DFT results

| crystal | case | functional | remark | ETS(covered) − ETS(clean), both relative to the gas phase [eV] |
|---|---|---|---|---|
| the reaction SiH4* → SiH3* + H* on Mo(321) precovered with 1.8 acac per nm² | 1.67 nm² cell, acac: acetylacetonate | RPBE//rev-vdW-DF2 | the layer has a lower arrangement that the search missed; the clean surface's value is doubtful; the clean surface's cell may differ in width | 0.89 |
| step SiH3Cl* → SiH2Cl* + H* on Cp-precovered NiSi(111) (Ni/Si termination, 1.9 Cp nm⁻²) | slab area 1.54 × 10⁻¹⁴ cm² per cell | r2SCAN+rVV10//rev-vdW-DF2 | the same calculation in rev-vdW-DF2 missed its lab check on clean surfaces' barriers; the surface itself rearranges; it binds differently on the clean surface; the clean surface's cell may differ in width; the clean surface's value is doubtful | -0.25 |
| surface step Ti(CH3)Cl3* → TiCl3* + CH3* on Si-terminated C54-TiSi2(111) with a preadsorbed N(CH3)2 coverage of 3.7 nm⁻² | slab area 1.36 × 10⁻¹⁴ cm² per cell | r2SCAN+rVV10//rev-vdW-DF2 | the same calculation in rev-vdW-DF2 missed its lab check on clean surfaces' barriers; the barrier may be far too high, as the path may not begin at the reactant's lowest pose; it binds differently on the clean surface | 0.94 |
| the reaction CH3CH2I* → CH3CHI* + H* on Rh(111) precovered with 1.9 (Cp) per nm² | 1.57 nm² cell | RPBE//rev-vdW-DF2 | only an estimate, as no saddle converged; a reactant or product has no intact minimum; the clean surface's cell may differ in width; the clean surface's value is doubtful; further bonds break past the saddle | 0.45 |
| reaction Ni(acac)2* → Ni(acac)* + acac* on Al/Ni-terminated NiAl(110) precovered with 21.9 Ni per nm² | 1.64 nm² cell, acac: acetylacetonate | RPBE//rev-vdW-DF2 | may include the slab's own magnetism; only an estimate, as no saddle converged; it binds differently on the clean surface; the clean surface's value is doubtful | -0.35 |
| (CH3)2NNH2* → N(CH3)2* + NH2* step on p-cymene-precovered Ru(0001) (0.6 cymene nm⁻²) | 1.59 nm² cell, cymene: p-cymene | optB88-vdW//rev-vdW-DF2 | the same calculation in rev-vdW-DF2 missed its lab check on clean surfaces' barriers; the clean surface's cell may differ in width | 0.23 |
| loss of Cl from SiH3Cl* giving SiH3* + Cl* on Si-terminated MnP-type RhSi(011), axes b < a < c, pre-dosed with 12.6 Si per nm² | slab area 1.58 × 10⁻¹⁴ cm² per cell | RPBE//rev-vdW-DF2 | the search may have missed a lower arrangement of the layer; it binds differently on the clean surface; the clean surface's value is doubtful | 0.77 |
| reaction Co(iPr-amd)2* → Co(CH3CH(CH2)NC(CH3)NCH(CH3)CH3)(iPr-amd)* + H* on Co/Si-terminated CoSi(100) precovered with 10.2 H per nm² | 1.56 nm² cell, iPr-amd: N,N'-diisopropylacetamidinate | rev-vdW-DF2 | this method missed its lab check on clean surfaces' barriers; the clean surface was searched harder than the layer | 2.22 |
| transfer of one hydrogen atom from HCOOH* to the surface, leaving HCOO*, on Ir(211) initially covered with 1.6 Cp rings/nm² | slab area 1.82 × 10⁻¹⁴ cm² per cell | optB88-vdW//rev-vdW-DF2 | the same calculation in rev-vdW-DF2 missed its lab check on clean surfaces' barriers; the clean surface's cell may differ in width | -0.05 |
| reaction Ta(N(CH3)2)2* → Ta(N(CH3)2)* + N(CH3)2* on Al-terminated Al3Ta(110) precovered with 17.2 Al per nm² | slab area 1.4 × 10⁻¹⁴ cm² per cell | optB88-vdW//rev-vdW-DF2 | the same calculation in rev-vdW-DF2 missed its lab check on clean surfaces' barriers; a lower path, on which other bonds change too, may exist; the clean surface was searched harder than the layer | 0.00 |
| SiH4(ads) → SiH3(ads) + H(ads) on Si-terminated NiSi2(111), CO-precovered at 7.8 nm⁻² | slab area 1.15 × 10⁻¹⁴ cm² per cell | r2SCAN+rVV10//rev-vdW-DF2 | the same calculation in rev-vdW-DF2 missed its lab check on clean surfaces' barriers; the layer has a lower arrangement that the search missed; counts from the reactant's rearranged layer; the top may be too high, as its layer is in a higher form than the reactant's; the layer is metastable; only an estimate, as no saddle converged; it binds differently on the clean surface | -0.14 |
| SiHCl3* → SiHCl2* + Cl* step on Si-terminated t-MoSi2(112) at a PF3 precoverage of 4.0 nm⁻² | slab area 1.24 × 10⁻¹⁴ cm² per cell | RPBE//rev-vdW-DF2 | the layer has a lower arrangement that the search missed; the search may have missed a lower arrangement of the layer; only an estimate, as no saddle converged; it binds differently on the clean surface | 0.72 |